Q: What does MS2 give for cubic ordered FeCo$_{2}$Si$_{0.75}$Ge$_{0.25}$ [#221] (remark: doubtful: it includes the strain energy of another functional's geometry)?
A: The formation energy is -0.40 eV/atom.

Task: estimate the r2SCAN result for a neutral Ca vacancy (next to 12 Al and 4 Ca) in BaCa3Al8 [P3m1] (36-atom cell).
Answer: density of states within about 0.4 eV of the Fermi level 0.465 states/eV per atom

Task: estimate the r2SCAN+SOC result for trigonal PdAuSnSb [#156] (remark: doubtful: it includes the strain energy of another functional's geometry).
Answer: formation energy -0.28 eV/atom

Task: estimate the PET-OMAD-S (machine-learned potential) result for Ge incorporated on the Si sublattice (GeSi) (5-fold site) in orthorhombic LaFeSi$_{2}$ [#63] (1 in 16).
Answer: substitution energy 0.45 eV

Task: estimate the r2SCAN result for LaAgCdP2 [P3m1].
Answer: lattice constant a 4.306 Å and lattice constant c 7.017 Å

Q: What does r2SCAN give for Sr substituting for Ca in CaIr2Sn2 [Cmme] (1 in 6)?
A: The density of states within about 0.4 eV of the Fermi level is 0.452 states/eV per atom.

Task: estimate the PBEsol result for Y incorporated on the Nb sublattice (YNb) in hexagonal NbAu$_{2}$ [#191] (1 in 9) (remark: doubtful).
Answer: substitution energy -1.71 eV

Q: What does HSE12+SOC give for a 2D sheet of monoclinic Pb$_{4}$O$_{2}$SBr$_{2}$ [#12] (1 layer)?
A: The calculated band gap is 2.51 eV.

Task: estimate the PBEsol result for a neutral K interstitial in KICl2 [C2/c] (32-atom cell).
Answer: net spin moment of the cell 1 μB and largest spin moment on one atom 0.212 μB

Q: What does PET-OMAD-S (machine-learned potential) give for Ca substituting for Ba (4-fold site) in Ba5SrMg4 [P4/mmm] (1 in 20)?
A: The substitution energy is 0.06 eV.

Task: estimate the vdW-DF-cx result for a monoclinic CrIrNi(010) slab [#11] (8.3 Å film) (remark: doubtful: it includes the strain energy of another functional's geometry).
Answer: surface energy 3.14 J/m2

Q: What does r2SCAN+SOC give for a neutral missing Hf atom (VHf) (site 3 of 3) in monoclinic Hf$_{3}$TaNb$_{3}$C$_{7}$ [#8] (42-atom cell, from the pure elements) (remark: doubtful: it includes the strain energy of another functional's geometry)?
A: The formation energy is 6.49 eV.